{"compound": "glassy InGaZnO4", "system": "In atom (with a share of the trapped electrons; neighbours O at 2.08, 2.09 and 2.20 Å; nearest metal In at 2.75 Å; 2.76 Å from the defect) at interstitial H (charge -1; as a hydroxyl; nearest metals Zn at 2.4 Å, Ga at 2.4 Å, Zn at 2.5 Å, In at 2.7 Å and In at 2.8 Å)", "method": "LAK ΔSCF on r2SCAN geometries", "remark": "not checked against measurements; a learned potential made the glass; metals trap two of the electrons, and in HSE06 such forms are almost never as stable as charge +1; without the cell's charged background, about 0.2 eV higher per unit of positive charge", "core-level In 3d binding-energy shift (relative to its element's mean in the defect-free film) [eV]": -0.32}